## Bi6WO12 (space group R-3)
DD-r2SCANH with spin-orbit coupling results
calculated band gap: 3.20 eV

## TaZr4N4 (space group I4/m, #87)
r2SCAN+rVV10 results
density: 8.64 g/cm³
energy above competing phases: 74 meV/atom
cohesive energy: 7.45 eV/atom
states at Fermi level: 0.28 per eV per atom